| Formula | Symmetry | System | Method | Result | observed |
|---|---|---|---|---|---|
| (100)-oriented ThCr2Si2-type BaPd2As2 surface | - | thickness t = 4.4 Å | PBE | density of states within about 0.2 eV of the Fermi level 0.504 states/eV per atom | - |
| (001)-oriented magnesium fluoride surface | Pa-3 | thickness t = 9.9 Å | SevenNet-l3i5 (machine-learned potential) | surface energy 0.7 J/m2 | - |
| (010)-oriented GaAl2Bi3 surface | Imm2 | thickness t = 6.7 Å | revPBE | calculated band gap 0.0 eV | - |
| (11-20)-oriented Cd2Zn3Se2Te3 surface | R3m | thickness t = 8.7 Å | PBE | electron affinity 4.0 eV | - |
| (11-20)-oriented InGaPAs surface | P3m1 | thickness t = 8.3 Å | r2SCAN+D3(BJ) | electron affinity 3.8 eV | - |
| L11 NiCu | R-3m | (11-20) surface, 6.2 Å film | BLYP | calculated band gap 0.0 eV | - |
| vanadium dioxide(R) | - | (001) surface plane, thickness t = 7.1 Å | PBE | work function 4.8 eV | VO2 (P21/c): work function = 4.81 eV |
| NaCdGa2 | Fm-3m | - | MACE-MPA-0 (machine-learned potential) | volume 22 Å³/atom | - |
| beta-titanium(III) chloride | - | neutral Ti_i, simulation box of 24 atoms | PBE+D3(BJ) | largest shift of a host atom 0.192 Å | - |
| GaAlNP | P3m1 | - | SevenNet-l3i5 (machine-learned potential) | elastic constant C44 44.33 GPa; Poisson's ratio (Hill average) 0.336; longitudinal speed of sound in a polycrystal 6.465 km/s; transverse speed of sound in a polycrystal 3.212 km/s; elastic Debye temperature 433.9 K | - |
| B20 PtAl | - | neutral B_i, supercell size: 32 atoms, chemical potential limit: Al-rich | r²SCAN | formation energy 2.8 eV | - |
| AlB2-type hafnium diboride | - | N_B, +1.6% (0001) epitaxial strain, dopant fraction 1/16 | PBEsol | lattice constant a 3.176 Å; lattice constant c 3.410 Å; mean distance from the doped site to its 3 nearest neighbours 1.880 Å; change in volume per atom -0.349 % | - |